We ran PBEsol on Mg2Cd3Se3S2 (Cm) and found that its aggregate compressional wave velocity V$_P$ is 4.114 km s⁻¹, its speed of sound (shear waves, polycrystal) is 1.909 km s⁻¹ and its elastic Debye temperature θ$_D$ is 216.6 K.

When Al$_3$GaSnAs$_2$Se (Cm) is calculated with HSE06, the largest normal-mode wavenumber at the simulation cell's Brillouin-zone center is 363.2 cm^-1 and the mixing energy relative to Ga$_4$SnAs$_2$Se and Al$_4$SnAs$_2$Se in the I$\bar{4}$2m structure is -0.906 meV per atom.

We ran RPA@r²SCAN on Zn$_2$CdO$_3$ (Immm) and found that its formation enthalpy is -1.5 eV per atom.

We ran HSE06 on Pd$_3$Cu (I4/mmm) (remark: without LO-TO splitting) and found that its ω$_{max}$(Γ) is 220 cm^-1.

When AlIn$_3$O$_6$ (R3) is calculated with HSE06, the calculated E$_{gap}$ is 3.4 eV.

When Ni$_2$As (P4/nmm) (at the lattice parameters of Cu$_2$As) is calculated with HSE06, the calculated E$_{gap}$ is 0.0 eV.

We ran r²SCAN+SOC on Ti$_4$O (Pm$\bar{3}$m) and found that its DOS near E$_F$ (about ±0.2 eV) is 0.718 states/eV per atom.

When Pd$_8$SnGe (C2/m) is calculated with PBEsol, the DOS near E$_F$ (about ±0.4 eV) is 0.503 states/eV per atom, the G$_{Hill}$ is 42.55 GPa, the modulus of elasticity (Hill average) is 117.5 GPa, the largest normal-mode wavenumber at the simulation cell's Brillouin-zone center is 262.1 cm^-1, the mixing energy relative to Pd$_4$Sn and Pd$_4$Ge in the Cmmm structure is 22.24 meV per atom and the Poisson's ratio ν$_H$ in the Hill approximation is 0.381.

When V$_8$Pd (I4/mmm) (at p = 3 GPa) is calculated with MEAM (force field), the lowest zone-center optical phonon frequency (negative if imaginary) is 134.1 cm^-1.

When NbMo$_2$Se$_2$Te$_4$ (P3m1) is calculated with HSE06 (remark: doubtful: it includes the strain energy of another functional's geometry), the formation enthalpy is -0.5 eV per atom.

When MgLu2RhO6 (R-3) is calculated with SevenNet-l3i5 (machine-learned potential), the lowest zone-center optical phonon frequency (negative if imaginary) is 99.17 cm^-1.

We ran PBEsol on AlB6N4P3 (R3m) (+3% biaxial strain in the (0001) plane) and found that its strain-induced change in total energy is 22.37 meV per atom and its average in-plane stress (tensile positive) is 12.97 GPa.